DFT results

At the rev-vdW-DF2 level, the dissociation of adsorbed O2 into 2 O adatoms on Ru(0001) at an acetylacetonate coverage of 2.5 nm⁻² (1.59 nm² cell, acac: acetylacetonate) (remark: this method missed its lab check on clean surfaces' barriers; an adsorbed state may be short-lived; the barrier may be far too high, as the top wasn't joined to the reactant; no saddle, as the path falls straight to the products) shows an energy of the proposed path's top above the adsorbed reactant of 0.39 eV. According to optB88-vdW//rev-vdW-DF2, Rh(PF3)* → Rh* + PF3* on the Rh(211) surface (remark: the same calculation in rev-vdW-DF2 missed its lab check; no saddle, as the path falls straight to the products) has an energy of the proposed path's top above the adsorbed reactant of 0.14 eV.